{"compound": "cubic W", "space_group": "Im-3m", "method": "RPBE", "remark": "not checked against measurements", "total Fermi surface area, summed over both spins [Å⁻²]": 35.0, "average Fermi velocity [×10⁵ m/s]": 9.49, "DOS at EF [states/(eV atom)]": 0.425}
{"compound": "protonolysis reaction NiCl2(g) + CH3OH(g) → Ni(CH3O)Cl(g) + HCl(g)", "method": "CCSD(T)//ωB97X-D3(BJ)", "remark": "the same calculation in ωB97M-V missed its lab check on transition metals' reaction enthalpies; a large T1 diagnostic", "ΔrH(298 K) [kJ/mol]": 51.9}
{"compound": "the aqueous cleavage of the Si-Si bond of SiH3-SiH3 (a cluster model of silicon) by water (helped by F⁻)", "system": "3 further explicit waters, etchant at 1 mol/L, direct path with no adduct", "method": "ωB97M-V/SMD//B3LYP-D4", "remark": "this method missed its lab check", "ΔG(separated reactants → reactant complex) at 25 °C [kJ/mol]": 28.1, "relative free energy of the post-cleavage intermediate carrying a new group on its center (25 °C, sum of isolated reactants set to zero) [kJ/mol]": 86.3, "Gibbs free energy of TS2 (3 H transfers) relative to the separated reactants at 25 °C [kJ/mol]": 91.5, "Gibbs free energy of the product complex relative to the separated reactants at 25 °C [kJ/mol]": -56.1}
{"compound": "monoclinic ZrO2", "space_group": "P21/c", "system": "La on Zr's site, charge +1, spin 1, about C1 symmetry, nucleus: Zr with 7 O at 2.03 to 2.45 Å, 2.06 Å from the atom with the most spin", "method": "PBEsol on HSE06 geometries", "remark": "a lower, rearranged state exists; the isotropic part lacks core polarization", "b(⁹¹Zr) (axial hf coupling, A∥ = a + 2b) [MHz]": 0.32}
{"compound": "gas-phase dipolar dissociation e⁻ + WS → W⁺ + S⁻ + e⁻", "method": "CCSD(T)//ωB97X-D3(BJ)", "remark": "not checked against measurements; some of this molecule's thresholds have a large triples correction; a ground state's spin is unsure", "thermochemical threshold Eth(0 K) [eV]": 10.76}
{"compound": "pristine Ru(0001)", "system": "Mo atom (in Cl3MoO; bonded to O and 3 Cl, and to 2 Ru of the surface) of the adsorbed product of the step MoOCl4 → MoOCl3* + Cl*, adsorption density 0.99 nm⁻²", "method": "r²SCAN ΔSCF on r²SCAN+rVV10 geometries", "remark": "its lab check passed, but had no case like this; its calibration, in a metal, may not carry over; the product may have lower forms; less sure for a transition metal in a compound", "binding energy Eb of the molybdenum 3d5/2 level with respect to the Fermi energy after calibration to one experimental line [eV]": 228.79}
{"compound": "the reaction Mo((CH3)3CNH)((CH3)3CN)(NH2)* → Mo((CH3)3CN)2(NH2)* + H* on Mo/N-terminated β-Mo2N(001)", "method": "rev-vdW-DF2", "remark": "this method puts whole depositions too far uphill; the program warned about an electronic state", "energy of reaction with all species adsorbed separately [eV]": -0.29}
{"compound": "gaseous SiFBr3", "system": "name: tribromofluorosilane", "method": "binary-encounter-Bethe (BEB) theory on Hartree-Fock orbitals with an ωB97M-V threshold", "remark": "not checked against measurements", "electron-impact ionization rate constant (Maxwellian EEDF, Te = 2 eV) [m³/s]": 2.5e-16, "electron-impact ionization rate constant (Maxwellian EEDF, Te = 3 eV) [m³/s]": 2.5e-15, "electron-impact ionization rate constant (Maxwellian EEDF, Te = 5 eV) [m³/s]": 1.8e-14, "electron-impact ionization rate constant (Maxwellian EEDF, Te = 10 eV) [m³/s]": 9.9e-14}
{"compound": "hydroxylated α-Al2O3(0001), with 15.3 bridging OH per nm²", "system": "O atom (bonded to C and Hf; accepting an H bond from O; one of 3 alike) of intact adsorbed Hf(OMe)4, coverage 0.73 per nm²", "method": "r²SCAN+rVV10", "bonded O–C distance [Å]": 1.40, "bonded O–Hf distance [Å]": 2.01, "d(H···A) of the H-bond accepted from O [Å]": 1.53, "height relative to the topmost heavy atom of the surface before adsorption [Å]": 2.2}
{"compound": "a free-standing (101) film of 4 cation layers cut from anatase (I41/amd) TiO2", "system": "2×1 cell, with 1 NH3 taken up on each face per 39 Å² cell", "method": "PBEsol on r²SCAN+rVV10 geometries", "remark": "not checked against measurements", "surface energy (mean of both faces, relative to the crystal and free NH3 at 0 K) [J m⁻²]": 0.17, "adsorption energy per NH3 relative to the bare film (negative if favorable) [eV]": -1.008}
{"compound": "zinc blende GeSi", "system": "vacancy–P defect pair (V_Si–P_Ge), an ordered alloy, charge 0, spin 1/2, about Cs symmetry, nucleus: P with 3 Si at 2.30 Å, part of the defect, 3.86 Å from the atom with the most spin", "method": "HSE", "remark": "the isotropic part lacks core polarization", "³¹P principal hyperfine coupling constant (smallest in magnitude) [MHz]": 13.5, "³¹P principal hyperfine coupling constant (intermediate in magnitude) [MHz]": 13.7, "³¹P A-tensor principal component of greatest magnitude [MHz]": 18.9}
{"compound": "gas-phase ion-pair formation e⁻ + Si(iPr)F3 → Si(iPr)F2⁺ + F⁻ + e⁻", "method": "CCSD(T)//ωB97X-D3(BJ)", "remark": "not checked against measurements", "thermochemical threshold Eth(0 K) [eV]": 11.14}
{"compound": "GaN with dual cation substitution by Ca (12.5%) and Ti (12.5%) in the layered-hexagonal (h-BN-type) phase, layers held planar", "system": "fully relaxed Ga36Ca6Ti6N48 supercell, one special quasi-random structure", "method": "r²SCAN", "remark": "not checked against measurements", "unit-cell parameter a [Å]": 3.417, "c-axis lattice parameter [Å]": 4.654}
{"compound": "cubic AsB", "space_group": "F-43m", "system": "N interstitial (N_i), lowest-energy state along the hop path", "method": "GGA-PBEsol", "remark": "a rival form or path lies close; not checked against measurements", "relaxation volume for q = -1, EF at the VBM [Å3]": 11.2, "charge-state -1 relaxation volume, Fermi level pinned to the conduction band edge [Å3]": 12.4}
{"compound": "cubic NiSi2", "space_group": "Fm-3m", "system": "interstitial Si (Si_i), non-split, open-site interstitial, lowest E_f of those found", "method": "RPBE + dilute-defect thermodynamics", "remark": "not checked against measurements; which defect holds an off-stoichiometry is unsure", "apparent defect formation energy at 300 °C, stoichiometric composition [eV]": 3.34, "effective defect formation energy E_f,eff from the local Arrhenius slope of concentration at 300 °C, off-stoichiometric with 0.2 at.% excess Ni [eV]": 3.66, "effective defect formation energy E_f,eff from the local Arrhenius slope of concentration at 300 °C, off-stoichiometric with 0.2 at.% excess Si [eV]": 2.99}
{"compound": "the gas-phase reaction TaCl4(SH) → TaCl4 + SH", "method": "PBE0-D3(BJ)", "remark": "not checked against measurements", "bond strength as the dissociation enthalpy at T = 298 K [kJ/mol]": 278.0, "ΔS_rxn at 298 K and 1 bar [J/(mol K)]": 158}
{"compound": "gaseous tetrakis(ethylmethylamido)hafnium (Hf(NEtMe)4)", "system": "Hf atom (bonded to 4 N), gas phase, single molecule", "method": "r²SCAN+rVV10", "minimum Hf–N bond length [Å]": 2.03, "longest Hf–N bond length [Å]": 2.05}
{"compound": "amorphous In-Ga-Zn oxide (In:Ga:Zn = 3:1:2)", "system": "O atom (bonded to 2 In and 2 Zn; 2.70 Å from the defect) at interstitial H (charge -1; as H on metal; nearest metals In at 1.7 Å, Zn at 2.4 Å, Zn at 2.4 Å, Zn at 2.5 Å and In at 2.8 Å)", "method": "r²SCAN", "remark": "such values missed their lab check; a learned potential made the glass; usually not the lowest form at this charge", "C_Q (e²qQ/h) of ¹⁷O [MHz]": -2.32, "asymmetry parameter η of the electric field gradient tensor": 0.82}
{"compound": "gas-phase reaction TiCl4 → TiCl3 + Cl", "method": "CCSD(T)//PBE0-D3(BJ)", "bond strength as the dissociation enthalpy at T = 298 K [kJ/mol]": 374.2}
{"compound": "amorphous Si3N4 with 4.3 NH2 and 4.3 NH per nm²", "system": "surface N atom (bonded to 3 Si, and to O of the adsorbate; 1.5 Å below the adsorbate-free surface's top heavy atom) beside intact adsorbed O3, coverage 0.86 per nm²", "method": "r²SCAN ΔSCF on r²SCAN+rVV10 geometries", "remark": "its lab check passed, but had no case like this; one small patch, and a learned potential made the glass; the surface is metastable, as it has a lower form; at best metastable, as a reacted form is lower", "N 1s core-level binding energy (CLBE, from the surface's pre-adsorption vacuum level, aligned to one measured peak) [eV]": 404.00, "N 1s chemical shift referenced to the substrate's own N 1s line [eV]": 2.98, "ΔBE_initial(N 1s) vs. substrate peak [eV]": 3.13, "relaxation contribution to the N 1s chemical shift with respect to the substrate peak [eV]": -0.15}
{"compound": "4H-CSi", "system": "Si-site Ge (Ge_Si), 4H phase, neutral defects on hexagonal Si sites, average over crystal directions", "method": "HSE06 (partly with r²SCAN force constants) + T-matrix and Boltzmann transport", "remark": "the same calculation in r2SCAN missed its lab check", "number density of defects degrading the 300 K lattice thermal conductivity by 10% [cm^-3]": 5e+18, "number density of defects degrading the 300 K lattice thermal conductivity by 50% [cm^-3]": 1e+20}
{"compound": "the reaction cyclo[CH(SiCl2)CHCHCHCH]* → cyclo[CH(SiCl)CHCHCHCH]* + Cl* on Si-terminated TiSi(210) (axes b < c < a)", "method": "harmonic transition-state theory on r²SCAN+rVV10//rev-vdW-DF2", "remark": "the same calculation in rev-vdW-DF2 missed its lab check on barriers", "200 °C forward rate constant, log10(k/s⁻¹)": 11.4, "300 °C forward rate constant, log10(k/s⁻¹)": 11.6, "400 °C forward rate constant, log10(k/s⁻¹)": 11.8, "lg(k_rev/s⁻¹) at 300 °C, site-normalised, unit coverages": 10.6}
{"compound": "an extra Sn atom in amorphous SiO2", "system": "mean over cells' lowest sites", "method": "r²SCAN", "remark": "not checked against measurements; a learned potential made the glass", "(2+/+) charge transition level above the VBM [eV]": 2.46, "(+/0) charge transition level above the VBM [eV]": 3.57}
{"compound": "amorphous InGaZnO4 of low density (5.24 g/cm³)", "system": "O atom (bonded to 3 In and 1 Zn at 2.08 to 2.37 Å), defect-free, quenched sample 5", "method": "r²SCAN with semicore states", "remark": "such values missed their lab check; a learned potential made the glass", "C_Q (e²qQ/h) of ¹⁷O [MHz]": 4.01}